First-principles data

[HSE12] NiCu2Sn4 (space group C2/m): computed E_gap = 0.00 eV